Crystal  Symmetry  Theory  Bulk modulus B_0 [GPa]
Hg1 O4 Y2  C2/m  DFT-r2SCAN  122
Cu2 P2 Zr1  P-3m1  DFT-PBEsol  146
Fe3Ge  Pm-3m  DFT-r2SCAN  170
Fe3 Ni1 Si1  R3m  DFT-r2SCAN  207